Simulation summary

Calculations on Mg2Ru5Sn2Sb (space group C2/m, monoclinic) with derived from the RPA on formation and cohesion (on PBEsol's orbitals) yield a formation energy per Mg atom by the RPA of -1.05 eV.